Calculated properties

| formula | case | theory | remark | intensity-weighted mean harmonic frequency [cm-1] | harmonic freq. (deuterated, H → D) [cm-1] |
|---|---|---|---|---|---|
| amorphous SiO₂ surface carrying 4.1 × 10¹⁴ OH/cm² | band of the bend of CH bonded to two C and Ru (mixed with the C-C stretch of CH bonded to two C and Ru; the 3rd highest in wavenumber of 4 such; 2 modes per cell) at the reacting site before the step O-H* + O-Ru(C5H5)* → (O)2Ru* + CpH (earlier: RuCp2 binds at O-H and loses Cp as CpH), supercell cross-section 1.5 nm² | r²SCAN+rVV10 | such values missed their lab check in r2SCAN+rVV10; one small patch, and a learned potential made the glass | 1012 | 779 |